DFT results

Formula	Case	Theory	Remark	Result
reaction of H3PO4 with WO2(OH)–OWO2OH (model compound for WO3) that cleaves the W–O linkage in aqueous solution	no further explicit waters, etchant at 1 mol/L, an alternative to the lowest path found, a path on which the metal first binds the new group	ωB97M-V/C-PCM//B3LYP-D4	this method missed its lab check; the metal has fewer neighbors than in many solids, so may react far more easily than its film; the metal may hold too few waters; ωB97M-V's barriers on metals are below measured ones; forms with a further bridge, which can be much lower, were left out	overall free-energy barrier ΔG‡ (25 °C, largest climb from the reactants or any earlier minimum) 63.0 kJ/mol
breaking of the Sn-O bond in a cluster model of SnO2, Sn(OH)3-OSn(OH)3, on reaction with HF2⁻ in the aqueous phase	2 further explicit waters, etchant at 1 mol/L, a path on which the metal first binds the new group	LC-ωPBE-D3(BJ)/SMD//B3LYP-D4	this method missed its lab check; the metal has fewer neighbors than in many solids, so may react far more easily than its film; the metal may hold too few waters; ωB97M-V's barriers on metals are below measured ones; forms with a further bridge, which can be much lower, were left out	overall free-energy barrier ΔG‡ (25 °C, largest climb from the reactants or any earlier minimum) 56.0 kJ/mol; log10 of the per-bond transition state theory rate in s⁻¹ at 25 °C in 1 M etchant 3.0
breaking of the Si-O bond in a cluster model of SiO2, SiF3-OSiH3, on reaction with HF2⁻ in the aqueous phase	no further explicit waters, etchant at 1 mol/L, associative path	r2SCAN-D4/SMD//B3LYP-D4	this method missed its lab check; with so few waters the barrier may be far off	overall free-energy barrier ΔG‡ (25 °C, largest climb from the reactants or any earlier minimum) 55.0 kJ/mol; log10 of the per-bond transition state theory rate in s⁻¹ at 25 °C in 1 M etchant 3.2
the aqueous cleavage of the Si-Si bond of Si(OH)3-SiH2F (a cluster model of silicon) by F⁻	3 further explicit waters, etchant at 1 mol/L, associative path	ωB97M-V/C-PCM//B3LYP-D4	this method missed its lab check	overall free-energy barrier ΔG‡ (25 °C, largest climb from the reactants or any earlier minimum) 37.5 kJ/mol; log10 of the per-bond transition state theory rate in s⁻¹ at 25 °C in 1 M etchant 6.2